SnPtO4 in I41md
functional: SCAN
computed smallest direct gap: 1.363 eV

Ba2Bi2O5 in P21/c
functional: r²SCANh
computed smallest direct gap: 3.000 eV

Mg2Zn2STe3 in R3m
functional: DFT-PBEsol
computed smallest direct gap: 0.417 eV

LiAgAl2Sn2Se8 in Imm2
functional: TASK
computed smallest direct gap: 0.703 eV